HSE06 hybrid DFT predicts that substitutional chromium on the magnesium site in rocksalt magnesium oxide (ground-state configuration in each charge state) (remark: the supercell may bias an open shell's anisotropy; not checked against measurements) has a ΔE^f (q = +1, E_F = E_v, hydrostatic, ΔV/V_0 = -1.5%) of -14 meV, a ΔE^f (q = +1, E_F = E_v, hydrostatic, ΔV/V_0 = +1.5%) of 15 meV, a formation energy relative to the unstrained crystal at -2% biaxial strain in the (001) plane, most stable orientation, defect charge +1, Fermi energy at the valence band edge of 25 meV, a formation energy relative to the unstrained crystal at +2% biaxial strain in the (001) plane, most stable orientation, defect charge +1, Fermi energy at the valence band edge of 55 meV, a formation enthalpy change of the defect in charge state +1 with uniaxial loading along [110] to -1% strain, preferred orientation, Fermi energy at the valence-band edge of 26 meV and a formation enthalpy change of the defect in charge state +1 with uniaxial loading along [110] to +1% strain, preferred orientation, Fermi energy at the valence-band edge of 52 meV. GGA-PBEsol gives substitutional vanadium on the titanium site in C54 titanium disilicide (#70) (remark: not checked against measurements) a change in defect formation energy at -1.5% volumetric strain under hydrostatic deformation of -64 meV, a change in defect formation energy at +1.5% volumetric strain under hydrostatic deformation of 62 meV, a ΔE_f at -2% biaxial strain in the (001) plane of -147 meV, a ΔE_f at +2% biaxial strain in the (001) plane of 121 meV, a ΔE^f (σ ∥ [100], ε = -1%) of -31 meV and a ΔE^f (σ ∥ [100], ε = +1%) of 28 meV. HSE06 hybrid DFT predicts that Cr on Al's site in α-Al2O3 (R-3c) (in its lowest form at each charge) (remark: the supercell may bias an open shell's anisotropy; not checked against measurements) has a ΔE^f (q = +1, E_F = E_v, hydrostatic, ΔV/V_0 = -1.5%) of 47 meV, a ΔE^f (q = +1, E_F = E_v, hydrostatic, ΔV/V_0 = +1.5%) of -44 meV, a strain-induced shift in formation energy under -2% in-plane biaxial strain on (001), q = +1, E_F = E_VBM of 152 meV, a strain-induced shift in formation energy under +2% in-plane biaxial strain on (001), q = +1, E_F = E_VBM of 64 meV, a formation enthalpy change of the defect in charge state +1 with uniaxial loading along [100] to -1% strain, preferred orientation, Fermi energy at the valence-band edge of 24 meV and a formation enthalpy change of the defect in charge state +1 with uniaxial loading along [100] to +1% strain, preferred orientation, Fermi energy at the valence-band edge of 4 meV. HSE06 hybrid DFT gives substitutional sodium on the indium site in cubic indium phosphide (#216) (ground-state configuration in each charge state) a ΔE^f (q = -2, E_F = E_v, hydrostatic, ΔV/V_0 = -1.5%) of 44 meV, a ΔE^f (q = -2, E_F = E_v, hydrostatic, ΔV/V_0 = +1.5%) of -49 meV, a formation energy relative to the unstrained crystal at -2% biaxial strain in the (001) plane, most stable orientation, defect charge -2, Fermi energy at the valence band edge of -114 meV, a formation energy relative to the unstrained crystal at +2% biaxial strain in the (001) plane, most stable orientation, defect charge -2, Fermi energy at the valence band edge of -333 meV, a formation enthalpy change of the defect in charge state -2 with uniaxial loading along [110] to -1% strain, preferred orientation, Fermi energy at the valence-band edge of -92 meV and a formation enthalpy change of the defect in charge state -2 with uniaxial loading along [110] to +1% strain, preferred orientation, Fermi energy at the valence-band edge of -82 meV. GGA-PBEsol gives substitutional gallium in body-centered cubic tungsten (remark: this method missed its lab check) a change in defect formation energy at -1.5% volumetric strain under hydrostatic deformation of -43 meV, a change in defect formation energy at +1.5% volumetric strain under hydrostatic deformation of 34 meV, a ΔE_f at -2% biaxial strain in the (110) plane of -98 meV, a ΔE_f at +2% biaxial strain in the (110) plane of 23 meV, a ΔE^f (σ ∥ [100], ε = -1%) of -21 meV and a ΔE^f (σ ∥ [100], ε = +1%) of 3 meV. HSE06 hybrid DFT gives interstitial H next to interstitial O in monoclinic ZrO2 (P21/c) (in its lowest form at each charge) (remark: not checked against measurements) a ΔE^f (q = -1, E_F = E_v, hydrostatic, ΔV/V_0 = -1.5%) of 90 meV, a ΔE^f (q = -1, E_F = E_v, hydrostatic, ΔV/V_0 = +1.5%) of -61 meV, a strain-induced shift in formation energy under -2% in-plane biaxial strain on (001), q = -1, E_F = E_VBM of 148 meV, a strain-induced shift in formation energy under +2% in-plane biaxial strain on (001), q = -1, E_F = E_VBM of -40 meV, a strain-induced shift in formation energy for charge state q = -1 with E_F at the valence band maximum, uniaxial stress along [100], ε = -1% of 0 meV and a strain-induced shift in formation energy for charge state q = -1 with E_F at the valence band maximum, uniaxial stress along [100], ε = +1% of 8 meV. HSE06 hybrid DFT predicts that substitutional nitrogen on the oxygen site neighboring a hydrogen interstitial in IGZO (#10) (cation-ordered phase, lowest-total-energy configuration at each defect charge) (remark: not checked against measurements) has a change in defect formation energy at -1.5% volumetric strain under hydrostatic deformation, charge state 0 of 78 meV, a change in defect formation energy at +1.5% volumetric strain under hydrostatic deformation, charge state 0 of -76 meV, a change in defect formation energy at -2% biaxial strain in the (001) plane for charge state 0 of 14 meV, a change in defect formation energy at +2% biaxial strain in the (001) plane for charge state 0 of 28 meV, a ΔE_f (q = 0) at -1% strain under uniaxial stress along [100] of -2 meV and a ΔE_f (q = 0) at +1% strain under uniaxial stress along [100] of 3 meV. HSE06 hybrid DFT predicts that a lattice vacancy neighboring a lattice vacancy in carbon (#227) (ground-state configuration in each charge state) (remark: the spin is unsure) has a change in defect formation energy at -1.5% volumetric strain under hydrostatic deformation, charge state 0 of -19 meV, a change in defect formation energy at +1.5% volumetric strain under hydrostatic deformation, charge state 0 of -8 meV, a strain-induced change in formation energy of the defect in charge state 0, most favourable orientation, (001) biaxial strain of +2% of -316 meV, a strain-induced shift in formation energy for the lowest-energy defect orientation, uniaxial stress along [110], -1% strain, q = 0 of -145 meV and a strain-induced shift in formation energy for the lowest-energy defect orientation, uniaxial stress along [110], +1% strain, q = 0 of -123 meV. HSE06 hybrid DFT predicts that a carbon interstitial in beta-silicon nitride (ground-state configuration in each charge state) (remark: the supercell may bias an open shell's anisotropy; not checked against measurements) has a ΔE^f (q = -1, E_F = E_v, hydrostatic, ΔV/V_0 = -1.5%) of 111 meV, a ΔE^f (q = -1, E_F = E_v, hydrostatic, ΔV/V_0 = +1.5%) of -114 meV, a strain-induced shift in formation energy under -2% in-plane biaxial strain on (001), q = -1, E_F = E_VBM of 58 meV, a strain-induced shift in formation energy under +2% in-plane biaxial strain on (001), q = -1, E_F = E_VBM of -82 meV, a formation enthalpy change of the defect in charge state -1 with uniaxial loading along [100] to -1% strain, preferred orientation, Fermi energy at the valence-band edge of -28 meV and a formation enthalpy change of the defect in charge state -1 with uniaxial loading along [100] to +1% strain, preferred orientation, Fermi energy at the valence-band edge of -44 meV. HSE06 hybrid DFT predicts that substitutional magnesium in diamond cubic silicon (ground-state configuration in each charge state) has a ΔE^f (q = -1, E_F = E_v, hydrostatic, ΔV/V_0 = -1.5%) of 102 meV, a ΔE^f (q = -1, E_F = E_v, hydrostatic, ΔV/V_0 = +1.5%) of -103 meV, a formation energy relative to the unstrained crystal at -2% biaxial strain in the (001) plane, most stable orientation, defect charge -1, Fermi energy at the valence band edge of 6 meV, a formation energy relative to the unstrained crystal at +2% biaxial strain in the (001) plane, most stable orientation, defect charge -1, Fermi energy at the valence band edge of -389 meV, a formation enthalpy change of the defect in charge state -1 with uniaxial loading along [110] to -1% strain, preferred orientation, Fermi energy at the valence-band edge of -72 meV and a formation enthalpy change of the defect in charge state -1 with uniaxial loading along [110] to +1% strain, preferred orientation, Fermi energy at the valence-band edge of -106 meV. GGA-PBEsol predicts that substitutional sulfur in hcp titanium (remark: this method missed its lab check) has a change in defect formation energy at -1.5% volumetric strain under hydrostatic deformation of -87 meV, a change in defect formation energy at +1.5% volumetric strain under hydrostatic deformation of 82 meV, a ΔE_f at -2% biaxial strain in the (001) plane of -11 meV, a ΔE_f at +2% biaxial strain in the (001) plane of -76 meV, a formation enthalpy change with uniaxial loading along [100] to -1% strain, for the preferred defect orientation of -157 meV and a formation enthalpy change with uniaxial loading along [100] to +1% strain, for the preferred defect orientation of -81 meV. GGA-PBEsol predicts that substitutional zinc on the aluminum site in B2 nickel monoaluminide (#221) (remark: not checked against measurements) has a change in defect formation energy at -1.5% volumetric strain under hydrostatic deformation of -8 meV, a change in defect formation energy at +1.5% volumetric strain under hydrostatic deformation of 7 meV, a ΔE_f at -2% biaxial strain in the (001) plane of -23 meV, a ΔE_f at +2% biaxial strain in the (001) plane of -8 meV, a ΔE^f (σ ∥ [100], ε = -1%) of -2 meV and a ΔE^f (σ ∥ [100], ε = +1%) of 0 meV. HSE06 hybrid DFT gives substitutional oxygen on the carbon site neighboring a hydrogen interstitial in 3C-silicon carbide (#216) (ground-state configuration in each charge state) (remark: the pair may not be bound; not checked against measurements) a ΔE^f (q = +3, E_F = E_v, hydrostatic, ΔV/V_0 = -1.5%) of 25 meV, a ΔE^f (q = +3, E_F = E_v, hydrostatic, ΔV/V_0 = +1.5%) of -28 meV, a formation energy relative to the unstrained crystal at -2% biaxial strain in the (001) plane, most stable orientation, defect charge +3, Fermi energy at the valence band edge of 253 meV, a formation energy relative to the unstrained crystal at +2% biaxial strain in the (001) plane, most stable orientation, defect charge +3, Fermi energy at the valence band edge of 328 meV, a formation enthalpy change of the defect in charge state +3 with uniaxial loading along [110] to -1% strain, preferred orientation, Fermi energy at the valence-band edge of 188 meV and a formation enthalpy change of the defect in charge state +3 with uniaxial loading along [110] to +1% strain, preferred orientation, Fermi energy at the valence-band edge of 67 meV. HSE06 hybrid DFT predicts that Mn on Ge's site in diamond-cubic Ge (Fd-3m) (in its lowest form at each charge) has a ΔE^f (q = -2, E_F = E_v, hydrostatic, ΔV/V_0 = -1.5%) of 61 meV, a ΔE^f (q = -2, E_F = E_v, hydrostatic, ΔV/V_0 = +1.5%) of -63 meV, a formation energy relative to the unstrained crystal at -2% biaxial strain in the (001) plane, most stable orientation, defect charge -2, Fermi energy at the valence band edge of -116 meV, a formation energy relative to the unstrained crystal at +2% biaxial strain in the (001) plane, most stable orientation, defect charge -2, Fermi energy at the valence band edge of -483 meV, a formation enthalpy change of the defect in charge state -2 with uniaxial loading along [110] to -1% strain, preferred orientation, Fermi energy at the valence-band edge of -113 meV and a formation enthalpy change of the defect in charge state -2 with uniaxial loading along [110] to +1% strain, preferred orientation, Fermi energy at the valence-band edge of -117 meV. HSE06 hybrid DFT predicts that N on O's site next to P on Si's site in α-quartz SiO2 (P3221) (in its lowest form at each charge) (remark: the supercell may bias an open shell's anisotropy; not checked against measurements) has a ΔE^f (q = +1, E_F = E_v, hydrostatic, ΔV/V_0 = -1.5%) of -30 meV, a ΔE^f (q = +1, E_F = E_v, hydrostatic, ΔV/V_0 = +1.5%) of 35 meV, a strain-induced shift in formation energy under -2% in-plane biaxial strain on (001), q = +1, E_F = E_VBM of -83 meV, a strain-induced shift in formation energy under +2% in-plane biaxial strain on (001), q = +1, E_F = E_VBM of 109 meV, a formation enthalpy change of the defect in charge state +1 with uniaxial loading along [100] to -1% strain, preferred orientation, Fermi energy at the valence-band edge of -36 meV and a formation enthalpy change of the defect in charge state +1 with uniaxial loading along [100] to +1% strain, preferred orientation, Fermi energy at the valence-band edge of 18 meV. HSE06 hybrid DFT gives a native arsenic interstitial in cubic gallium arsenide (ground-state configuration in each charge state) a ΔE^f (q = +1, E_F = E_v, hydrostatic, ΔV/V_0 = -1.5%) of 206 meV, a ΔE^f (q = +1, E_F = E_v, hydrostatic, ΔV/V_0 = +1.5%) of -200 meV, a formation energy relative to the unstrained crystal at -2% biaxial strain in the (001) plane, most stable orientation, defect charge +1, Fermi energy at the valence band edge of 111 meV, a formation energy relative to the unstrained crystal at +2% biaxial strain in the (001) plane, most stable orientation, defect charge +1, Fermi energy at the valence band edge of -311 meV, a formation enthalpy change of the defect in charge state +1 with uniaxial loading along [110] to -1% strain, preferred orientation, Fermi energy at the valence-band edge of 60 meV and a formation enthalpy change of the defect in charge state +1 with uniaxial loading along [110] to +1% strain, preferred orientation, Fermi energy at the valence-band edge of -89 meV. HSE06 hybrid DFT gives substitutional sodium on the gallium site in wurtzite gallium nitride (ground-state configuration in each charge state) (remark: not checked against measurements) a ΔE^f (q = -2, E_F = E_v, hydrostatic, ΔV/V_0 = -1.5%) of 160 meV, a ΔE^f (q = -2, E_F = E_v, hydrostatic, ΔV/V_0 = +1.5%) of -162 meV, a strain-induced shift in formation energy under -2% in-plane biaxial strain on (001), q = -2, E_F = E_VBM of 216 meV, a strain-induced shift in formation energy under +2% in-plane biaxial strain on (001), q = -2, E_F = E_VBM of -565 meV, a formation enthalpy change of the defect in charge state -2 with uniaxial loading along [100] to -1% strain, preferred orientation, Fermi energy at the valence-band edge of -35 meV and a formation enthalpy change of the defect in charge state -2 with uniaxial loading along [100] to +1% strain, preferred orientation, Fermi energy at the valence-band edge of -120 meV. HSE06 hybrid DFT predicts that a gallium-site vacancy neighboring a hydrogen interstitial in zincblende gallium phosphide (#216) (ground-state configuration in each charge state) (remark: not checked against measurements) has a ΔE^f (q = -1, E_F = E_v, hydrostatic, ΔV/V_0 = -1.5%) of -45 meV, a ΔE^f (q = -1, E_F = E_v, hydrostatic, ΔV/V_0 = +1.5%) of 27 meV, a formation energy relative to the unstrained crystal at +2% biaxial strain in the (001) plane, most stable orientation, defect charge -1, Fermi energy at the valence band edge of -165 meV, a formation enthalpy change of the defect in charge state -1 with uniaxial loading along [110] to -1% strain, preferred orientation, Fermi energy at the valence-band edge of -105 meV and a formation enthalpy change of the defect in charge state -1 with uniaxial loading along [110] to +1% strain, preferred orientation, Fermi energy at the valence-band edge of -52 meV. HSE06 hybrid DFT gives substitutional oxygen on the nitrogen site neighboring a nitrogen-site vacancy in wurtzite aluminum nitride (#186) (ground-state configuration in each charge state) (remark: the pair may not be bound; not checked against measurements) a ΔE^f (q = +2, E_F = E_v, hydrostatic, ΔV/V_0 = -1.5%) of -19 meV, a ΔE^f (q = +2, E_F = E_v, hydrostatic, ΔV/V_0 = +1.5%) of 9 meV, a strain-induced shift in formation energy under -2% in-plane biaxial strain on (001), q = +2, E_F = E_VBM of -385 meV, a strain-induced shift in formation energy under +2% in-plane biaxial strain on (001), q = +2, E_F = E_VBM of 306 meV, a formation enthalpy change of the defect in charge state +2 with uniaxial loading along [100] to -1% strain, preferred orientation, Fermi energy at the valence-band edge of -83 meV and a formation enthalpy change of the defect in charge state +2 with uniaxial loading along [100] to +1% strain, preferred orientation, Fermi energy at the valence-band edge of 57 meV. HSE06 hybrid DFT gives a vacancy of O next to a vacancy of O in wurtzite BeO (P63mc) (in its lowest form at each charge) (remark: not checked against measurements) a ΔE^f (q = +1, E_F = E_v, hydrostatic, ΔV/V_0 = -1.5%) of -14 meV, a ΔE^f (q = +1, E_F = E_v, hydrostatic, ΔV/V_0 = +1.5%) of 1 meV, a strain-induced shift in formation energy under -2% in-plane biaxial strain on (001), q = +1, E_F = E_VBM of -71 meV, a strain-induced shift in formation energy under +2% in-plane biaxial strain on (001), q = +1, E_F = E_VBM of 50 meV, a formation enthalpy change of the defect in charge state +1 with uniaxial loading along [100] to -1% strain, preferred orientation, Fermi energy at the valence-band edge of -15 meV and a formation enthalpy change of the defect in charge state +1 with uniaxial loading along [100] to +1% strain, preferred orientation, Fermi energy at the valence-band edge of 12 meV. HSE06 hybrid DFT gives substitutional vanadium on the hafnium site in monoclinic hafnia (#14) (ground-state configuration in each charge state) (remark: the supercell may bias an open shell's anisotropy; not checked against measurements) a ΔE^f (q = -1, E_F = E_v, hydrostatic, ΔV/V_0 = -1.5%) of -46 meV, a ΔE^f (q = -1, E_F = E_v, hydrostatic, ΔV/V_0 = +1.5%) of 64 meV, a strain-induced shift in formation energy under -2% in-plane biaxial strain on (001), q = -1, E_F = E_VBM of -51 meV, a strain-induced shift in formation energy under +2% in-plane biaxial strain on (001), q = -1, E_F = E_VBM of 50 meV, a strain-induced shift in formation energy for charge state q = -1 with E_F at the valence band maximum, uniaxial stress along [100], ε = -1% of 28 meV and a strain-induced shift in formation energy for charge state q = -1 with E_F at the valence band maximum, uniaxial stress along [100], ε = +1% of -24 meV. GGA-PBEsol predicts that substitutional sulfur on the nickel site in nickel disilicide (#225) (remark: not checked against measurements) has a change in defect formation energy at -1.5% volumetric strain under hydrostatic deformation of 167 meV, a change in defect formation energy at +1.5% volumetric strain under hydrostatic deformation of -168 meV, a ΔE_f at +2% biaxial strain in the (001) plane of -26 meV, a ΔE^f (σ ∥ [100], ε = -1%) of 32 meV and a ΔE^f (σ ∥ [100], ε = +1%) of -5 meV. HSE06 hybrid DFT predicts that substitutional arsenic on the germanium site neighboring an oxygen-site vacancy in argutite (germania) (ground-state configuration in each charge state) (remark: not checked against measurements) has a ΔE^f (q = +1, E_F = E_v, hydrostatic, ΔV/V_0 = -1.5%) of 85 meV, a ΔE^f (q = +1, E_F = E_v, hydrostatic, ΔV/V_0 = +1.5%) of -104 meV, a strain-induced shift in formation energy under -2% in-plane biaxial strain on (001), q = +1, E_F = E_VBM of 186 meV, a strain-induced shift in formation energy under +2% in-plane biaxial strain on (001), q = +1, E_F = E_VBM of -277 meV, a strain-induced shift in formation energy for charge state q = +1 with E_F at the valence band maximum, uniaxial stress along [100], ε = -1% of 23 meV and a strain-induced shift in formation energy for charge state q = +1 with E_F at the valence band maximum, uniaxial stress along [100], ε = +1% of -42 meV. HSE06 hybrid DFT predicts that substitutional sulfur on the oxygen site in c-indium(III) oxide (ground-state configuration in each charge state) (remark: not checked against measurements) has a ΔE^f (q = +2, E_F = E_v, hydrostatic, ΔV/V_0 = -1.5%) of 247 meV, a ΔE^f (q = +2, E_F = E_v, hydrostatic, ΔV/V_0 = +1.5%) of -244 meV, a formation energy relative to the unstrained crystal at -2% biaxial strain in the (001) plane, most stable orientation, defect charge +2, Fermi energy at the valence band edge of 110 meV, a formation energy relative to the unstrained crystal at +2% biaxial strain in the (001) plane, most stable orientation, defect charge +2, Fermi energy at the valence band edge of -442 meV, a formation enthalpy change of the defect in charge state +2 with uniaxial loading along [110] to -1% strain, preferred orientation, Fermi energy at the valence-band edge of -12 meV and a formation enthalpy change of the defect in charge state +2 with uniaxial loading along [110] to +1% strain, preferred orientation, Fermi energy at the valence-band edge of -105 meV. HSE06 hybrid DFT predicts that substitutional nickel on the yttrium site in C-type yttria (ground-state configuration in each charge state) (remark: not checked against measurements) has a ΔE^f (q = +1, E_F = E_v, hydrostatic, ΔV/V_0 = -1.5%) of -274 meV, a ΔE^f (q = +1, E_F = E_v, hydrostatic, ΔV/V_0 = +1.5%) of 258 meV, a formation energy relative to the unstrained crystal at -2% biaxial strain in the (001) plane, most stable orientation, defect charge +1, Fermi energy at the valence band edge of -347 meV, a formation energy relative to the unstrained crystal at +2% biaxial strain in the (001) plane, most stable orientation, defect charge +1, Fermi energy at the valence band edge of 399 meV, a formation enthalpy change of the defect in charge state +1 with uniaxial loading along [110] to -1% strain, preferred orientation, Fermi energy at the valence-band edge of -85 meV and a formation enthalpy change of the defect in charge state +1 with uniaxial loading along [110] to +1% strain, preferred orientation, Fermi energy at the valence-band edge of 62 meV. HSE06 hybrid DFT predicts that substitutional aluminum on the zirconium site neighboring a hydrogen interstitial in HZO (#7) (ordered alloy, ground-state structure in each charge state) (remark: not checked against measurements) has a change in defect formation energy at -1.5% volumetric strain under hydrostatic deformation, charge state 0 of -25 meV, a change in defect formation energy at +1.5% volumetric strain under hydrostatic deformation, charge state 0 of 10 meV, a change in defect formation energy at -2% biaxial strain in the (001) plane for charge state 0 of -128 meV, a change in defect formation energy at +2% biaxial strain in the (001) plane for charge state 0 of -3 meV, a ΔE_f (q = 0) at -1% strain under uniaxial stress along [100] of 51 meV and a ΔE_f (q = 0) at +1% strain under uniaxial stress along [100] of -65 meV. GGA-PBEsol gives substitutional zirconium in hcp ruthenium (remark: this method missed its lab check) a change in defect formation energy at -1.5% volumetric strain under hydrostatic deformation of 209 meV, a change in defect formation energy at +1.5% volumetric strain under hydrostatic deformation of -207 meV, a ΔE_f at -2% biaxial strain in the (001) plane of 337 meV, a ΔE_f at +2% biaxial strain in the (001) plane of -327 meV, a ΔE^f (σ ∥ [100], ε = -1%) of 59 meV and a ΔE^f (σ ∥ [100], ε = +1%) of -62 meV. GGA-PBEsol predicts that Si on C's site in rock-salt TaC (Fm-3m) (remark: not checked against measurements) has a change in defect formation energy at -1.5% volumetric strain under hydrostatic deformation of 345 meV, a change in defect formation energy at +1.5% volumetric strain under hydrostatic deformation of -339 meV, a ΔE_f at -2% biaxial strain in the (001) plane of 806 meV, a ΔE_f at +2% biaxial strain in the (001) plane of -721 meV, a ΔE^f (σ ∥ [100], ε = -1%) of 171 meV and a ΔE^f (σ ∥ [100], ε = +1%) of -159 meV. GGA-PBEsol predicts that substitutional rhodium in fcc copper (remark: this method missed its lab check) has a change in defect formation energy at -1.5% volumetric strain under hydrostatic deformation of 48 meV, a change in defect formation energy at +1.5% volumetric strain under hydrostatic deformation of -43 meV, a ΔE_f at -2% biaxial strain in the (111) plane of 90 meV, a ΔE_f at +2% biaxial strain in the (111) plane of -63 meV, a ΔE^f (σ ∥ [100], ε = -1%) of 6 meV and a ΔE^f (σ ∥ [100], ε = +1%) of -5 meV. HSE06 hybrid DFT predicts that a vacancy of B in BN (F-43m) (in its lowest form at each charge) (remark: not checked against measurements) has a ΔE^f (q = -1, E_F = E_v, hydrostatic, ΔV/V_0 = -1.5%) of 58 meV, a ΔE^f (q = -1, E_F = E_v, hydrostatic, ΔV/V_0 = +1.5%) of -69 meV, a formation energy relative to the unstrained crystal at -2% biaxial strain in the (001) plane, most stable orientation, defect charge -1, Fermi energy at the valence band edge of -128 meV, a formation energy relative to the unstrained crystal at +2% biaxial strain in the (001) plane, most stable orientation, defect charge -1, Fermi energy at the valence band edge of -431 meV, a formation enthalpy change of the defect in charge state -1 with uniaxial loading along [110] to -1% strain, preferred orientation, Fermi energy at the valence-band edge of -52 meV and a formation enthalpy change of the defect in charge state -1 with uniaxial loading along [110] to +1% strain, preferred orientation, Fermi energy at the valence-band edge of -143 meV. HSE06 hybrid DFT predicts that interstitial C in zinc-blende SiGe (F-43m) (an ordered alloy, in its lowest form at each charge) (remark: not checked against measurements) has a ΔE^f (q = -1, E_F = E_v, hydrostatic, ΔV/V_0 = -1.5%) of 67 meV, a ΔE^f (q = -1, E_F = E_v, hydrostatic, ΔV/V_0 = +1.5%) of -67 meV, a formation energy relative to the unstrained crystal at -2% biaxial strain in the (001) plane, most stable orientation, defect charge -1, Fermi energy at the valence band edge of -384 meV, a formation energy relative to the unstrained crystal at +2% biaxial strain in the (001) plane, most stable orientation, defect charge -1, Fermi energy at the valence band edge of -490 meV, a formation enthalpy change of the defect in charge state -1 with uniaxial loading along [110] to -1% strain, preferred orientation, Fermi energy at the valence-band edge of -188 meV and a formation enthalpy change of the defect in charge state -1 with uniaxial loading along [110] to +1% strain, preferred orientation, Fermi energy at the valence-band edge of -120 meV. GGA-PBEsol gives substitutional fluorine on the nitrogen site in rocksalt titanium nitride (#225) (remark: not checked against measurements) a change in defect formation energy at -1.5% volumetric strain under hydrostatic deformation of 119 meV, a change in defect formation energy at +1.5% volumetric strain under hydrostatic deformation of -123 meV, a ΔE_f at -2% biaxial strain in the (001) plane of 248 meV, a ΔE_f at +2% biaxial strain in the (001) plane of -269 meV, a ΔE^f (σ ∥ [100], ε = -1%) of 54 meV and a ΔE^f (σ ∥ [100], ε = +1%) of -54 meV.